First-principles data

NbSi2 (P6222), Nb vacancy by r²SCAN (remark: not checked against measurements; a lower path may exist) -> activation volume of migration in the basal plane 9.3 Å3, ν* (Vineyard), ⊥ c 45 THz, magnitude of the imaginary frequency at the saddle point for basal-plane migration 1.3 THz
amorphous In-Ga-Zn oxide (In:Ga:Zn = 3:1:2), In atom (bonded to 5 O at 2.09 to 2.31 Å), defect-free, quenched sample 2 by r²SCAN (remark: such values missed their lab check, which had only other elements; a learned potential made the glass) -> C_Q (e²qQ/h) of ¹¹⁵In -207 MHz, η (EFG) 0.62
monoclinic HfO2 (P21/c), O vacancy next to Ti substituting for Hf, charge -2, spin 1, on the O site with 4 Hf at a mean 2.20 Å, about C1 symmetry, nucleus: Hf with 7 O at 2.08 to 2.27 Å, 3.39 Å from the atom with the most spin by DD-PBE0 on HSE06 geometries (remark: hardly checked against measurements for such a metal; the isotropic part lacks core polarization) -> isotropic hyperfine coupling constant of ¹⁷⁷Hf 5.07 MHz, axial part (A∥ − A_iso)/2 of the ¹⁷⁷Hf hyperfine tensor -0.12 MHz
Mo (Im-3m), Hf solute substituting for Mo at the screw dislocation with Burgers vector 1/2⟨111⟩, b = 1/2⟨111⟩, ξ ∥ ⟨111⟩, defect repeated periodically every 8.1 Å along the line by GGA-PBEsol (remark: the same calculation in r2SCAN missed its lab check in other metals) -> defect–dislocation binding energy, positive for attraction 0.06 eV
gaseous Ir(MeCp)(C4H6), name: (butadiene)(methylcyclopentadienyl)iridium by PBE0-D3(BJ)//ωB97X-D3(BJ) (remark: not checked against measurements) -> IP_vert 7.13 eV, adiabatic ionization energy 6.68 eV
the reactant complex of the gas-phase oxidative addition Ru(CO)4 + SiH2Cl2 → Ru(SiH2Cl)Cl(CO)4, singlet by PBE0-D3(BJ)//ωB97X-D3(BJ) (remark: not checked against measurements) -> enthalpy change from the free reactants at 298 K -30.3 kJ/mol
clean W(110) surface, reaction HfCl4 → HfCl3* + Cl* at a full inhibitor layer of HCOOH (bound by HCOOH → CHO2* + ½ H2; 7.4 per nm²), less one molecule per cell,, 1.48 nm² supercell by r2SCAN+rVV10 -> Hf–Cl distance between the reacting atoms in the transition state 2.94 Å, Hf–W distance between the reacting atoms in the transition state 4.31 Å, Cl–W distance between the reacting atoms in the transition state 2.49 Å
3-layer stack of α-In2Se3 (fourfold side down) in AbBcA BaAcB AbBcA stacking, anion positions in capital letters, lowest atomic plane first by optB86b-vdW (remark: not checked against measurements; rough, as the gap is nearly or fully closed) -> Ev vs. top-surface vacuum level -6.444 eV, CB edge position vs. top vacuum level -6.521 eV
GaN, interstitial F atom next to P substituting for N, charge 0, spin 1/2, about Cs symmetry, nucleus: Ga with 3 N at 1.91 to 1.93 Å and 1 P at 2.27 Å, 2.27 Å from the atom with the most spin by DD-PBE0 on HSE06 geometries (remark: this charge is never the stable one) -> CQ(⁶⁹Ga) 35.1 MHz, local spin population from Voronoi analysis 0.119 electrons
TiSi2 (Fddd), self-supporting film (orientation (010), thickness 0.62 nm), slab of 9 atomic planes at 300 K, two silicon-terminated surfaces, each cut 0.72 Å above the next titanium plane, current flow parallel to [10-1], indexed with a shortest and c longest by RPBE on rescaled r2SCAN geometries (remark: not checked against measurements) -> Sharvin conductance per unit width 3.64 G₀/nm, Sharvin conductance per unit cross section GSh/A 0.453 ×10¹⁵ S/m², per-area ballistic conductance ratio (G/A)/(G/A)_bulk 0.786, fraction of bulk conductivity at the same constant scattering time 0.441
RhB (P63/mmc), crystal structure from r2SCAN by HSE06 + Boltzmann transport with a constant relaxation time (remark: the same calculation in r2SCAN missed its lab check on Hall coefficients for a constant mean free path; a component's sign depends on the scattering that is assumed) -> weak-field ordinary Hall coefficient at 295 K with the magnetic field along the a axis 3.89 ×10⁻¹⁰ m³/C, ordinary weak-field Hall coefficient at 295 K with the field along the c axis (negative for electron-like carriers) 0.663 ×10⁻¹⁰ m³/C, low-field ordinary Hall constant at 295 K, averaged over field directions (positive if hole-like) 2.81 ×10⁻¹⁰ m³/C
F atom loss from gas-phase SiFCl3⁻ to give SiCl3⁻ by ωB97M-V//ωB97X-D3(BJ) (remark: not checked against measurements) -> energy change on dissociation at 0 K 4.18 eV
tetragonal (P42/nmc) Hf0.5Zr0.5O2 with Y on 12.5% of the cation sites, Ge on 6.25% of the cation sites and compensating vacancies on 3.12% of the O sites, stress-free, one quasi-random Hf13Zr13Y4Ge2O62 cell by HSE06 on r2SCAN+rVV10 geometries (remark: not checked against measurements) -> calculated bandgap energy (counting any defect levels) 5.52 eV
tBuSH adsorbed on α-cristobalite SiO2(101) with 4.9 single silanols per nm², coverage 0.61 per nm², intact by r2SCAN+rVV10 -> net Bader charge of the adsorbate 0.06 e, VL shift upon adsorption -0.25 eV
Ni adatom on the Si-terminated (101) surface of MnP-type NiSi, outermost atoms shifted to the lowest-energy configuration found without enlarging the as-cut cell by PBEsol + transition-state theory with r2SCAN vibrations (remark: the same calculation in r2SCAN missed its lab check on pure metals' adatoms; may depend on the cell's size; this form of the face wouldn't be stable in equilibrium) -> log10 of the defect diffusion coefficient along [010] in cm²/s at 300 °C -8.5
clean Al(111) surface, Cl atom (in Cl2MoO2; bonded to Mo) of reacted MoO2Cl2 (split into ClMo (on Al), 2 × O (on Al) and Cl (on Al)), at a coverage of 0.91/nm² by RPBE ΔSCF on r2SCAN+rVV10 geometries (remark: not checked against measurements; other products may be lower) -> Cl 2p3/2 binding energy shift relative to Cl bonded to Mo in gas-phase MoO2Cl2 (work function of the adsorbate-free surface added) -4.20 eV